DFT results

compound  symmetry  case  theory  remark  ΔE_sub [eV]
A15 PdV3  -  substitutional titanium on the palladium site, on 1 of 8 sublattice sites  DFT-r2SCAN  -  0.23
Ni4Co2FeMn  P4mm  substitutional gold on the nickel site (next to 4 Co, 4 Fe and 4 Ni), on 1 of 16 sublattice sites  PET-OMat-S (machine-learned potential)  -  0.64
In2La6NO  Fm-3m  substitutional zinc on the indium site, on 1 of 8 sublattice sites  DFT-PBEsol  doubtful  1.23
6R-tantalum(IV) selenide  -  substitutional antimony on the selenium site (site 2 of 4), on 1 of 16 sublattice sites  r2SCAN-L  doubtful: it includes the strain energy of another functional's geometry  2.19
C15 Cr2Nb  -  substitutional magnesium on the niobium site, on 1 of 8 sublattice sites  DFT-HSE06  doubtful: it includes the strain energy of another functional's geometry  0.82
Au3LaGe  P1  substitutional antimony on the germanium site, on 1 of 7 sublattice sites  DFT-r2SCAN  doubtful: it includes the strain energy of another functional's geometry  0.12
magnesium dicarbide  P42/mnm  substitutional silver on the magnesium site, on 1 of 16 sublattice sites  BLYP  doubtful: it includes the strain energy of another functional's geometry  4.02
Ir2AgZn9  P4/mmm  Ni substituting for Zn (site 1 of 4), 1 in 36  DFT-HSE06  doubtful: it includes the strain energy of another functional's geometry  -0.22
PdSmP  P63/mmc  substitutional copper on the palladium site, on 1 of 8 sublattice sites  MACE-MPA-0 (machine-learned potential)  -  0.67
Sr3BSbO3  P63/mmc  P substituting for Sb, 1 in 6  BEEF-vdW  doubtful: it includes the strain energy of another functional's geometry  0.14
ScPd5Si  P4/mmm  Pb substituting for Si, 1 in 4  SevenNet-l3i5 (machine-learned potential)  -  2.84
IrCu2  P-3m1  Pd substituting for Cu, 1 in 18  DFT-r2SCAN  -  -0.08
GaFe3  Pm-3n  substitutional cobalt on the iron site, on 1 of 24 sublattice sites  PET-OMat-S (machine-learned potential)  -  -0.05
LaPd4Ga  Cmmm  Zn substituting for Ga, 1 in 6  r2SCAN+SOC  doubtful: it includes the strain energy of another functional's geometry  0.47
L12 Pd3V  -  substitutional molybdenum on the palladium site, on 1 of 24 sublattice sites  MACE-MPA-0 (machine-learned potential)  -  0.53
Zn8Pd4Y  C2/m  substitutional cadmium on the zinc site (12-fold site), on 1 of 16 sublattice sites  SOGGA  doubtful: it includes the strain energy of another functional's geometry  0.48
Cu2BaO2  I41/amd  substitutional cobalt on the copper site, on 1 of 12 sublattice sites  DFT-PBEsol  doubtful: it relaxed to a cell whose proportions differ from the given one's by over 8%  0.80
Ga4In2As5Sb  Pm  substitutional silicon on the gallium site (site 1 of 4), on 1 of 8 sublattice sites  DFT-PBEsol  doubtful  1.07
FeMnBaAs2  I-4m2  substitutional copper on the manganese site, on 1 of 5 sublattice sites  DFT-PBEsol  doubtful  0.30
TlScGeBr6  P312  substitutional lead on the thallium site, on 1 of 6 sublattice sites  PET-OMat-S+D3(BJ) (machine-learned potential)  -  0.55
Pt8Ba2As  Cm  substitutional strontium on the barium site, on 1 of 6 sublattice sites  PET-MAD-S 1.6 (machine-learned potential)  -  -0.21
Sn3Si5Ge8  P3m1  substitutional boron on the silicon site (site 1 of 5), on 1 of 15 sublattice sites  DFT (LDA)  doubtful: it includes the strain energy of another functional's geometry  1.12
lithium indium pyrophosphate  P21  substitutional sodium on the lithium site, on 1 of 6 sublattice sites  MACE-MPA-0 (machine-learned potential)  -  0.27
L10 CoPt  P4/mmm  Ca substituting for Pt, 1 in 16  DFT-PBEsol  -  1.28